Calculated properties

O vacancy with added OH near the interface of SiO2 on Si0.75Ge0.25(001) strained to Si, distance from interface 1 into the Si0.75Ge0.25: 0.3 Å / TASK (remark: one site in one model; shallow levels aren't counted; a lower structure may be missing) / thermodynamically stable charge state for E_F at the Si0.75Ge0.25 valence band maximum: 1 e / lowest-energy charge state with the Fermi level at the Si0.75Ge0.25 CBM: -1 e